Calculated properties

SrCaF4 (P4/nmm), 2 + 2 superlattice | HSE06 | volume: 15 Å³ per atom
GaAuCu2Se2S2 (No. 42), superlattice with 1/1 periodicity | r2SCAN | volume: 21 Å³ per atom
LiMgYAg intermetallic (No. 119), superlattice with 3/3 periodicity | PBEsol | volume: 21 Å³ per atom
hcp yttrium (No. 194) | r2SCAN | density: 4.402 g/cm³ | mean distance to the nearest neighbour: 3.558 Å | lattice constant a: 3.685 Å | lattice constant c: 5.703 Å | mean distance from Y to its 12 nearest neighbours: 3.621 Å [observed: density 4.47 g/cm³ (hcp, 298 K), a = 3.65, c = 5.73 Å (293 K)]
BaCu3Si (barium copper silicide) (No. 129) | r2SCAN | lattice constant a: 6.213 Å | lattice constant c: 4.913 Å | density: 6.234 g/cm³ | mean distance to the nearest neighbour: 2.578 Å | mean distance from Ba to its 16 nearest neighbours: 3.327 Å
FeCo2Pt2Pd3 intermetallic (No. 107), superlattice with 1/1 periodicity | EAM (force field) | bulk modulus: 220 GPa
SrMgCoGa2 intermetallic (No. 123) | PBEsol | density: 5.097 g/cm³ | mean distance to the nearest neighbour: 2.509 Å | lattice constant a: 4.603 Å | lattice constant c: 4.771 Å | mean distance from Sr to its 12 nearest neighbours: 3.295 Å
PbAt2, nanosheet | rVV10 | theoretical band gap: 1.9 eV
Zr8Rh2FeNi (P4212), 2 + 2 superlattice | PBEsol | theoretical band gap: 0.0 eV
Ba2Au3Al4As (P-4m2) | TM (remark: doubtful: it includes the strain energy of another functional's geometry) | energy of formation: -0.5 eV per atom
InCdZn2Ca2Ba (No. 160), superlattice with 1/1 periodicity | PBEsol | density of states within about 0.4 eV of the Fermi level: 0.682 states/eV per atom
Li4ReWS6 (lithium rhenium tungsten sulfide) (No. 148), superlattice with 1/1 periodicity | PBEsol | volume: 15 Å³ per atom
TaNbCo3Ru intermetallic (No. 13), superlattice with 2/2 periodicity | PET-OMat-S (machine-learned potential) | volume: 13 Å³ per atom
TiNbCu4Al2 (P4/mmm), 1 + 1 superlattice | PBEsol | energy of formation: -0.2 eV per atom
SrCuAlN (P4/nmm) | r2SCAN (remark: doubtful) | density of states within about 0.4 eV of the Fermi level: 0.285 states/eV per atom
Pd2AlCu (Pmmm), 3 + 3 superlattice | PBEsol | theoretical band gap: 0.0 eV